Calculated properties

* non-crystalline Ga-Zn oxide of metal composition Ga:Zn = 1:2, Ga atom (neighbours O at 1.83, 1.84 and 1.84 Å; H at 1.68 Å; nearest metal Zn at 3.01 Å; 1.68 Å from the defect) at an O vacancy holding one H (charge -1; as H on metal; the missing O was bonded to 2 Ga and 1 Zn; nearest metals Zn at 1.6 Å, Ga at 1.8 Å, Zn at 3.0 Å, Ga at 3.2 Å and Zn at 3.3 Å): LAK ΔSCF on r²SCAN geometries (remark: not checked against measurements; a learned potential made the glass; metals trap two of the electrons, and in HSE06 such forms are almost never as stable as charge +1; without the cell's charged background, about 0.2 eV higher per unit of positive charge) core-level Ga 2p binding-energy shift (relative to its element's mean in the defect-free film) 0.65 eV
* aqueous GeH(GeH3)2-H + OH⁻ reaction (Ge–H scission in a cluster model of Ge), explicit solvation by 4 extra waters, 1 molar etchant, direct channel, not via an adduct: r²SCAN-D4/SMD//B3LYP-D4 (remark: this method missed its lab check; ωB97M-V's barriers for Ge and SiGe are far above those from measured etch rates) Gibbs energy barrier at 25 °C (largest rise from the reactants or any minimum reached first) 120.7 kJ/mol, log10 of the Eyring rate per bond in s⁻¹ (25 °C, 1 mol/L of etchant) -8.3
* the gas-phase reaction Ir(allyl)(CO)2 → Ir(CO)2 + allyl: a collision-limit estimate on r²SCAN-D4//PBE0-D3(BJ) (remark: not checked against measurements; spin-orbit coupling is treated only roughly) log10 of an upper bound on the high-pressure rate constant in s⁻¹ (200 °C) -17.1, log10 of an upper bound on the high-pressure rate constant in s⁻¹ (300 °C) -10.8, log10 of an upper bound on the high-pressure rate constant in s⁻¹ (400 °C) -6.4
* Cl on O's site in amorphous In-Ga-Zn oxide (In:Ga:Zn = 2:2:1), mean over sites, Fermi level at the conduction band minimum, against ½Cl2 and ½O2: HSE06 (relaxed in HSE06) (remark: a learned potential made the glass; not checked against measurements) formation energy (charge +1) 2.04 eV
* F on S's site in free-standing monolayer 1T-SnS2: hybrid DFT (HSE06) (remark: such values missed their lab check) transition level above valence band (0/-1) 2.41 eV, transition level below conduction band (0/-1) 0.11 eV, transition level relative to the vacuum level (0/-1) -5.03 eV
* P at the (11-22)[1-100] symmetric tilt boundary in hexagonal close-packed Ru, taking the place of ruthenium atoms, 1.06 solute atoms per square nanometre: DFT (r2SCAN) shortest P-Ru distance 2.45 Å, Bader charge of the P solute -0.35 e, expansion normal to the boundary, relative to the clean one -0.02 Å
* non-crystalline In-Zn oxide of metal composition In:Zn = 1:5, O atom (bonded to 4 Zn; 3.54 Å from the defect) at interstitial H (charge +1; as a hydroxyl; nearest metals Zn at 2.4 Å, Zn at 2.4 Å, Zn at 2.4 Å, Zn at 2.5 Å and Zn at 2.5 Å): HSE06 on r²SCAN geometries (remark: such values missed their lab check; a learned potential made the glass) quadrupole coupling C_Q of ¹⁷O -1.47 MHz
* P42/nmc tetragonal Hf0.5Zr0.5O2, Ga on 6.25% of cation sites, compensating O vacancies on 1.56% of O sites, ε_xx = ε_yy = +3% referred to the polar phase's (111) plane, this phase's own lowest-energy orientation, one SQS realization, Hf15Zr15Ga2O63: DFT (LDA) (remark: not checked against measurements; the tetragonal cell is distorted, and is tetragonal only on average) mean optical permittivity 5.22
* SiF3N(CH3)2* → SiF2N(CH3)2* + F* step on the Si-terminated RhSi(011) slab (MnP prototype, axes b < a < c): rev-vdW-DF2 (remark: the saddle is mainly another motion than the bond's breaking) Si-F distance in the transition state (breaking bond) 1.64 Å, magnitude of the transition state's imaginary frequency (rigid slab) 64 cm-1, net Bader charge on the adsorbate in the transition state -0.35 e, zero-point correction to the forward barrier -0.02 eV
* Mg2Ga (P-62c), r2SCAN-optimized geometry: r²SCAN + Boltzmann transport with a constant mean free path (remark: not checked against measurements) transverse orbital magnetoresistance Δρ/ρ (averaged over three axes, with field times mean free path at 100 T nm) 5.7 %, transverse orbital magnetoresistance Δρ/ρ (averaged over three axes, with field times mean free path at 1000 T nm) 110 %, longitudinal orbital magnetoresistance Δρ/ρ (averaged over three axes, with field times mean free path at 100 T nm) 2.2 %, longitudinal orbital magnetoresistance Δρ/ρ (averaged over three axes, with field times mean free path at 1000 T nm) 28 %
* midpoint of 1/3[1-100] slip on (0001) in random hcp Ti0.5Zr0.5, segregation not included: PBEsol on r²SCAN geometries (remark: not checked against measurements) generalized stacking fault energy 223 mJ/m²
* Ti(OiPr)4 adsorbed on bare monoclinic ZrO2(-111), coverage 0.56 × 10¹⁴ cm⁻², molecular state: HSE06-D3//r²SCAN+rVV10 (remark: not checked against measurements; at best metastable, as a reacted form is lower in r2SCAN+rVV10) adsorption energy (negative if bound) -4.03 eV
* amorphous Ga2O3, O atom (bonded to 3 Ga; 2.93 Å from the defect) at an O vacancy holding two H (charge +2; as one H on metal and a hydroxyl; the missing O was bonded to 3 Ga; nearest metals Ga at 1.8 Å, Ga at 1.9 Å, Ga at 2.4 Å, Ga at 3.1 Å and Ga at 3.5 Å): DFT (r2SCAN) (remark: such values missed their lab check; a learned potential made the glass) quadrupole coupling C_Q of ¹⁷O 5.24 MHz, field-gradient asymmetry η 0.30
* P42/nmc tetragonal ZrO2, Lu on 6.25% of cation sites, compensating O vacancies on 1.56% of O sites, ε_xx = ε_yy = 0% referred to the polar phase's (111) plane, this phase's own lowest-energy orientation, one SQS realization, Zr30Lu2O63: r²SCAN+rVV10 (remark: not checked against measurements) mean optical permittivity 5.03
* RhH(PF3)2 adsorbed on Al/Rh-terminated RhAl(110): rev-vdW-DF2 (remark: this method missed its lab check) formation energy (against Rh(s), HF(g), PH3(g) and H2(g)) -5.59 eV
* W(110) (clean surface), Cl atom (in Cl3W; bonded to W, and to 2 W of the surface) of reacted WCl5 (split into Cl3W (on W) and 2 × Cl (on W)), 0.88 nm⁻² coverage: r²SCAN ΔSCF on r²SCAN+rVV10 geometries (remark: its lab check passed, but had no case like this; other products may be lower) core-level Cl 2p3/2 binding energy (from the Fermi level, calibrated to one measured line) 199.51 eV
* O atom transfer from adsorbed OSiO to the Si-terminated (112) surface of tetragonal MoSi2, leaving SiO*: r²SCAN+rVV10//rev-vdW-DF2 (remark: the same calculation in rev-vdW-DF2 missed its lab check; the surface itself rearranges) activation barrier from the adsorbed reactant 1.30 eV
* ScRh3C (Pm-3m), r2SCAN-optimized geometry: DFT (r2SCAN) (remark: its Fermi surface is small, so slight doping could change this greatly) ballistic conductance per area (across the (001) plane) 0.0455 ×10¹⁵ S/m², ballistic conductance per area (across the (110) plane) 0.0414 ×10¹⁵ S/m², ballistic conductance per area (across the (111) plane) 0.0414 ×10¹⁵ S/m²
* bare Mo(110) slab, reaction Ru(tmm)(CO)3 → C7H5O3Ru* + H* (by C-H scission; Ru(tmm)(CO)3 = tricarbonyl(trimethylenemethane)ruthenium) at a full inhibitor layer of (dimethylamino)trimethylsilane (bound by SiMe3(NMe2) → SiC5H14N* + ½ H2; 2.0 per nm²), in-plane cell area 1.54 nm²: r²SCAN+rVV10 Bader charge of the reacting C atom at the transition state -0.56 e, Bader charge of the reacting H atom at the transition state -0.16 e
* ordered In0.125Al0.875N (Cm), point defect Mo_{Al}, ordered alloy, 4-fold N-coordinated 4b site, mean host bond length 1.90 Å, μ(Mo) = -1.07 eV and μ(Al) = -3.06 eV with respect to the elements: r²SCAN with HSE06 band edges (remark: not checked against measurements) formation energy with Fermi level at valence band top (charge +2) -2.02 eV, formation energy with Fermi level at valence band top (charge +1) -0.25 eV, formation energy with Fermi level at valence band top (charge 0) 3.28 eV, formation energy with Fermi level at valence band top (charge -1) 7.82 eV, formation energy with Fermi level at valence band top (charge -2) 12.43 eV, formation energy with Fermi level in mid gap 2.01 eV
* a-In–Ga–Zn–O with cation ratio In:Ga:Zn = 3:2:1, hydroxyl's O at interstitial H (charge +1): r²SCAN ΔSCF (remark: a learned potential made the glass; some sites include a lasting rearrangement of the glass) scatter (1σ) of the core-level O 1s binding-energy shift (over 8 sites) 0.30 eV
* the gas-phase ion-pair formation e⁻ + WCl5(NHMe2) → WCl4(NHMe2)⁺ + Cl⁻ + e⁻: ωB97M-V//ωB97X-D3(BJ) (remark: not checked against measurements) thermochemical threshold energy at 0 K 6.59 eV
* C (Fd-3m), (V_{C}–V_{C}) defect complex, charge 0, spin 1, about C2 symmetry, nucleus: C with 4 C at 1.54 to 1.55 Å, 2.43 Å from the atom with the most spin, mean of 2 alike: r²SCAN on HSE06 geometries (remark: the ground state is unsure; may be spin-contaminated) net spin on the atom (in its Voronoi cell) 0.034 electrons
* a Si dangling bond (backed by two O and one Si) near the interface of SiO2 on Si(110), 1.4 Å into the amorphous SiO2 from interface 1, total charge 0, reaction: Si-H + H2O → Si-OH + H2: HISS (remark: one path at one site in one model; the products have a lower arrangement; not checked against measurements) energy of the final state relative to the neutral passivated site alone and H2O in the gas -0.39 eV